Simulation summary

## Cu₂O (Pn3̄m)
an optimally tuned hybrid (PBE-based, with a spin-orbit correction) results
calculated excess of the least direct gap over the band gap, by the optimally tuned hybrid: 0.00 eV

## CdZn₃(CN₂)₄ (C2)
an optimally tuned hybrid (PBE-based, with a spin-orbit correction) results
calculated excess of the least direct gap over the band gap, by the optimally tuned hybrid: 0.40 eV

## wurtzite-kesterite Ag₂ZnSiS₄
an optimally tuned hybrid (PBE-based, with a spin-orbit correction) results
calculated excess of the least direct gap over the band gap, by the optimally tuned hybrid: 0.10 eV

## V₂O₅ (P4)
an optimally tuned hybrid (PBE-based) results
calculated excess of the least direct gap over the band gap, by the optimally tuned hybrid: 0.02 eV
tuned share of exact exchange at short range: 17.8 %
spread of the Wannier function that it's tuned on: 1.11 Å²